| Compound | Symmetry | Case | Functional | Remark | Result |
|---|---|---|---|---|---|
| diamond cubic Si | No. 227 | defect pair of a Co interstitial defect and substitutional Sn, charge +1, spin 1, about C2v symmetry, nucleus: Si with 4 Si at 2.35 to 2.36 Å, 4.53 Å from the atom with the most spin, mean of 4 alike | HSE06 | the isotropic part lacks core polarization | A_iso(²⁹Si) -4.19 MHz; axial component b of the ²⁹Si hyperfine tensor (A∥ = a + 2b) -0.56 MHz |
| pristine iridium (111) substrate | - | surface Ir atom (bonded to 9 Ir, and to Ti of the adsorbate; 0.1 Å above the adsorbate-free surface's top heavy atom) beside the adsorbed product of the step TiCl4 → TiCl3* + Cl*, adsorption density 0.98 nm⁻² | r²SCAN+rVV10 | the product may have lower forms | d_min(Ir–Ir) 2.64 Å; longest Ir-Ir bond distance 2.80 Å; Ir–Ti(ads) bond length 2.36 Å |
| otherwise clean Ge(001)-2×1 with one Ga atom at the other end of the first atom's dimer | - | reaction H* + H* → H2(g) (recombinative desorption) at neighbouring atoms of two dimers in one row (Ge-H and Ge-H), 2.56 nm² surface cell | transition-state theory on HSE06-D3(BJ)//r²SCAN+rVV10 | r2SCAN+rVV10 missed its lab check on barriers | decadic logarithm of the kinetic constant for passing over the barrier, k in s⁻¹, at 300 °C -0.8; decadic logarithm of the kinetic constant for passing over the barrier, k in s⁻¹, at 400 °C 1.3; decadic logarithm of the kinetic constant for passing over the barrier, k in s⁻¹, at 500 °C 2.8 |
| hexagonal GeO2 | - | Au interstitial defect | r²SCAN with HSE06 band edges | a lower state may be missing; spin-orbit coupling matters here, and is left out; less sure for a partly filled d or f shell; an unsure finite-size correction; the carriers may be the host's own; a charge may not be stable; the host's gap may be too narrow | ε(3+/2+) − E_v 0.81 eV; E_c − ε(3+/2+) 4.67 eV |
| Se1 Zn1 | No. 216 | (111) face, top Se atom on the Se termination, 19.6 Å thick (1×1) slab with opposite Zn and Se terminations, cut between layers 2.45 Å apart and relaxed | r²SCAN | may depend on the slab's thickness | outward relaxation relative to the bulk-terminated position 0.10 Å; in-plane shift Δr_∥ from the bulk lattice site 0.00 Å; Bader charge -0.66 e; shortest selenium-zinc distance 2.457 Å |
| glassy ZrF4 | - | reaction Zr(NMe2)3* + F* + HNMe2(g) → Zr(NMe2)4* + HF(g) at a top Zr atom (originally bonded to 6 F), 1.39 nm² surface cell | RPBE//r²SCAN+rVV10 | not checked against measurements; a state may be metastable; one site of one small amorphous model | ΔE_rxn for the ligand-uptake step 1.95 eV |
| the reaction Si2H6* → 2 SiH3* on Si-terminated tetragonal MoSi2(112) precovered with 3.6 (Cp) per nm² | - | 1.65 nm² cell | RPBE//rev-vdW-DF2 | the barrier may be too high, as the path starts above the reactants' lowest state; the layer rearranges into a higher form than its reference, and a lower one may exist; the search may have missed a lower arrangement of the layer; the clean surface's cell may differ in width | ΔΔE_TS (covered − clean, each vs. gas phase) 1.83 eV |
| AlN(0001) with 0.75 ML F (relative to top-layer Al) | - | ligand transfer F* + Hacac → acac* + HF, which hands acac to a top Al atom (originally bonded to 3 N and 3 F), 1.33 nm² surface cell | RPBE//r²SCAN+rVV10 | not checked against measurements; other bonds change too; the polar slab has an unscreened field; the product has a lower form | ΔE_r from isolated reactants to desorbed products -0.74 eV; ΔE_des of the gaseous product 1.10 eV |
| amorphous In-Ga-Zn oxide (In:Ga:Zn = 1:4:1) | - | O atom (bonded to 1 In, 2 Ga and 1 Zn; 2.99 Å from the defect) at an O vacancy holding two H (charge +2; as one H on metal and a hydroxyl; the missing O was bonded to 1 In, 1 Ga and 1 Zn; nearest metals Ga at 2.0 Å, In at 2.2 Å, Zn at 2.2 Å, Ga at 3.2 Å and Ga at 3.8 Å) | r²SCAN | not checked against measurements; a learned potential made the glass; without the cell's charged background, about 0.2 eV higher per unit of positive charge; with the core hole its sign may differ | initial-state O 1s core-level binding energy shift relative to the O average in the defect-free film 0.51 eV; O 1s BE shift (initial state only, same atom, defective minus pristine) -0.06 eV |
| (2×1)-reconstructed diamond(100), dimer atoms each terminated by one H | - | etch step (*C)2(*CH)CH + HCl(g) → (*C)(*CH)CHCl + *CH (HCl breaking the C-C back bond), 1.01 nm² surface cell | RPBE//r²SCAN+rVV10 | r2SCAN+rVV10 missed its lab check on barriers | activation energy from the adsorbed state 4.20 eV; TS energy relative to isolated reactants 4.27 eV; backward barrier 0.24 eV; largest energy rise from any state to a later one on the reaction profile (overall barrier) 4.27 eV |
| initially bare Mo(110), then modified (added N: 3.6 per nm²) | - | recoil ejection of Mo from the surface, kick along the outward normal to the Mo atom, which has 10 Mo-Mo and 1 Mo-N bonds to the surface and lies 1.08 Å below the highest atom, 0.84 nm² cell at 0 K | r²SCAN | this method missed its lab check on differences between elements' cohesive energies | rigid dissociation energy for loss of neutral Mo (no atoms relaxed) 8.75 eV |
| wurtzite GaN | - | defect pair of a N self-interstitial and Ge substituting for Ga, M_tot = 2 μ_B at q = +2, M_tot = 1 μ_B at q = +1 | HISS | the pair isn't bound at some charges; such barriers missed their lab check, and real ones can be far lower | electron capture barrier from Marcus theory (initial charge state +2) 0.74 eV; classical hole-capture energy barrier from the crossing of the configuration-coordinate curves, initial charge +1 0.12 eV; Marcus barrier for hole capture in charge state +1 0.09 eV |
| Pd1 Si1 | No. 62 | freestanding 1.84-nm-thick (001)-oriented thin film, 24 atomic planes, Si termination top and bottom, bulk-truncated d_12(Si–Pd) = 0.73 Å, 300 K, I ∥ [010] | PBEsol + non-self-consistent spin-orbit coupling on rescaled r²SCAN geometries | not checked against measurements | ballistic Landauer conductance per width 11.3 G₀/nm; ballistic Landauer conductance per cross-sectional area G/A 0.478 ×10¹⁵ S/m²; ballistic G/A as a fraction of the bulk value 0.971; electrical conductivity normalized to the bulk value for the same constant relaxation time 0.788 |
| reaction Ni(EtCp)* → Ni(cyclo[C(CHCH3)CHCHCHCH])* + H* on Al-terminated NiAl(100) | - | - | r²SCAN+rVV10//rev-vdW-DF2 | this method puts whole depositions too far uphill | Δ_rE for separately adsorbed species -0.21 eV |
| cubic ZnS | - | missing Zn atom, M_tot = 0 μ_B at q = 0, M_tot = 1 μ_B at q = -1 | r²SCAN | the spin is unsure; one charge is never the lowest (negative U); one vibration describes it poorly; less sure for a partly filled level; such values missed their lab check | effective vibrational quantum ħΩ at charge 0 along the generalized coordinate Q between charge states 0 and -1 38 meV; Huang–Rhys factor on the q = -1 potential energy surface, starting from the q = 0 structure 83; effective vibrational quantum ħΩ at charge -1 along the generalized coordinate Q between charge states 0 and -1 32 meV |
| amorphous In-Ga-Zn oxide (In:Ga:Zn = 2:3:1) | - | Ga atom (with a share of the trapped electrons; neighbours O at 1.92, 1.92 and 1.93 Å; nearest metal Zn at 2.54 Å; 1.42 Å from the defect) at an O vacancy with one H 2.5 Å away (charge -1; as H on metal; the missing O was bonded to 2 Ga and 1 Zn; the metals nearest to the vacant site are Ga at 1.4 Å, Zn at 1.6 Å, Ga at 2.9 Å, Ga at 3.4 Å and Zn at 3.4 Å) | LAK on r²SCAN geometries | such values missed their lab check; a learned potential made the glass; metals trap two of the electrons, and in HSE06 such forms are almost never as stable as charge +1 | ⁷¹Ga quadrupolar coupling constant C_Q -29.8 MHz; asymmetry parameter η of the electric field gradient tensor 0.59 |
| fluorinated α-Al2O3 (0001) surface with an F coverage of 10.2 nm⁻² | - | reaction Al(OH)* + 2 F* → Al vacancy + AlF2(OH)(g) at a top Al atom (originally bonded to 3 F and 3 O), with surface reconstruction, 1.37 nm² surface cell | r²SCAN+rVV10 | not checked against measurements; the surface has many rebuilt forms, and lower ones may exist | desorption energy of the etching product 5.44 eV |
| fluorinated (001)-oriented m-HfO2 slab with 7.6 bridge-bonded F atoms per nm² | - | surface Hf atom (bonded to 4 O and 2 F, and to N of the adsorbate; 0.9 Å below the adsorbate-free surface's top heavy atom) beside intact adsorbed SiMe3(NMe2), adsorption density 0.95 nm⁻² | PBEsol ΔSCF on r²SCAN+rVV10 geometries | its lab check passed, but had no case like this; one of several forms of this termination; the surface is metastable, as it has a lower form; less sure for a transition metal in a compound | Hf 4f7/2 core-level shift with respect to the substrate line 0.09 eV |
| non-crystalline SiO2 with free OH at an areal density of 1.4 nm⁻² | - | etch step (*O)SiF3 + HCl(g) → *OH + SiClF3(g) (HCl breaking the last Si-O back bond; once the site has reacted with 2 HF), initial d(Si-F) = 1.56, 1.57, 1.58 Å and d(Si-O) = 1.59 Å at the reacting Si, 1.59 Å bond broken, cell area 1.45 nm² | transition-state theory on HSE06-D3(BJ)//r²SCAN+rVV10 with a CCSD(T) cluster correction | r2SCAN+rVV10 missed its lab check on barriers; one patch of a glass that a learned potential made; one site of one small amorphous model; the surface is metastable, as it has a lower form | log10 of the elementary-step rate per free surface site in s⁻¹ from the gas at p = 1 Torr and T = 25 °C -18.4; log10 of the elementary-step rate per free surface site in s⁻¹ from the gas at p = 1 Torr and T = 250 °C -9.7; log10 of the elementary-step rate per free surface site in s⁻¹ from the gas at p = 1 Torr and T = 600 °C -5.0; log₁₀[k(25 °C)/s⁻¹] for reaction from the adsorbed complex -14.1; log₁₀[k(250 °C)/s⁻¹] for reaction from the adsorbed complex -3.1; log₁₀[k(600 °C)/s⁻¹] for reaction from the adsorbed complex 2.8 |
| transgranular (lattice) diffusion of Au in fcc Rh | - | - | RPBE | the same calculation in r2SCAN missed its lab check | diffusion activation energy Q, including any defect formation 3.19 eV |
| reaction H2* → 2 H* on Si-terminated C54-TiSi2(111) precovered with 10.3 Cl per nm² | - | surface cell area 1.36 nm² | harmonic transition-state theory on r²SCAN+rVV10//rev-vdW-DF2 | the same calculation in rev-vdW-DF2 missed its lab check on clean surfaces' barriers; the surface itself rearranges; the layer rearranges into a lower form than its reference; an adsorbed state may be short-lived; the layer has a lower arrangement that the search missed; the barrier may be far too high, as the path may not begin at the reactant's lowest pose; counts from the reactant's rearranged layer; the top may be too high, as its layer is in a higher form than the reactant's; may include a further rebuilding of the surface | log10 k_f(200 °C) in s⁻¹ 5.8; log10 k_f(300 °C) in s⁻¹ 6.5; log10 k_f(400 °C) in s⁻¹ 6.9 |
| a shorted capacitor of polar (Pca21) Hf0.5Zr0.5O2 (111) between Pt(111) electrodes | - | 6 cation planes thick, ordered alloy, fcc Pt strained to fit the film, abrupt single-domain model, polarization counted from cubic fluorite, polarized from bottom to top, with one O vacancy just under cation plane 6 from the bottom (by its place in the cubic fluorite), on a site that is threefold in the bulk, one per 45 Å², neutral cell | RPBE on r²SCAN+rVV10 geometries | not checked against measurements; an electrode reconstructed; the vacancy moved to another sort of site, and these values are for that one | vacancy formation energy E_f (O2 reference at 0 K, no correction) 2.10 eV |
| In-Ga-O in the amorphous phase (In:Ga at. ratio 1:5) | - | In atom (bonded to 6 O; 3.66 Å from the defect) at interstitial H (charge -1; as a hydroxyl; nearest metals Ga at 2.4 Å, In at 2.6 Å, Ga at 2.7 Å, Ga at 2.9 Å and Ga at 2.9 Å) | HSE06 on r²SCAN geometries | such values missed their lab check, which had only other elements; a learned potential made the glass; metals trap two of the electrons, and in HSE06 such forms are almost never as stable as charge +1; the sign means little, as η is near 1 | quadrupole coupling constant C_Q of ¹¹⁵In -240 MHz |
| regular Ge-Ge bond near the nitrogen-incorporated GeO2/Ge(001) interface | - | layer: amorphous GeO2, distance from interface 2: 0.1 Å, bonded atoms: 3 Ge + 1 O | HSE06 | one site in one model; one charge is only metastable; this method missed its lab check; includes rebonding | mass-weighted atomic displacement on charge capture or emission, ΔQ (0/-2) 17.0 amu^½ Å |